Simulation summary

1. Cu4Be intermetallic (space group I4/m), (110) surface plane: BEEF-vdW, on RPBE's structures ΔE_OH* (BEEF-vdW) -0.22 eV, energy of adsorption E_ad of chlorine at the BEEF-vdW level -1.25 eV, ΔΔE_ads(Cl − OH) from DFT with BEEF-vdW -1.04 eV
2. KPt2AgAu2 intermetallic (space group Cmmm), (010) surface plane, slab: large: BEEF-vdW, on RPBE's structures (remark: relaxed again to a volume 10% larger than its try's) ΔE_OH* (BEEF-vdW) -0.79 eV
3. Pd2AgAu3 intermetallic (space group Amm2), (100) surface plane, slab: large: BEEF-vdW, on RPBE's structures ΔE_OH* (BEEF-vdW) 1.14 eV, ΔE_OOH* (BEEF-vdW) 4.05 eV, BEEF-vdW adsorption energy of OH relative to that of OOH -2.91 eV
4. RhBi2 intermetallic (space group I4/mmm), (001) surface plane, slab: large: BEEF-vdW, on RPBE's structures ΔE_OH* (BEEF-vdW) 0.66 eV, ΔE_OOH* (BEEF-vdW) 3.73 eV, BEEF-vdW adsorption energy of OH relative to that of OOH -3.07 eV
5. Pt5Te8 (platinum telluride) (space group P-3m1), (0001) surface plane, slab: large: BEEF-vdW, on RPBE's structures (remark: relaxed again to a volume 9% larger than its try's) ΔE_OH* (BEEF-vdW) 0.27 eV, ΔE_OOH* (BEEF-vdW) 3.27 eV, BEEF-vdW adsorption energy of OH relative to that of OOH -3.00 eV
6. Pt4Te7 (space group P3m1), (0001) surface, slab: large: BEEF-vdW, on RPBE's structures ΔE_OH* (BEEF-vdW) 0.53 eV, ΔE_OOH* (BEEF-vdW) 3.54 eV, BEEF-vdW adsorption energy of OH relative to that of OOH -3.00 eV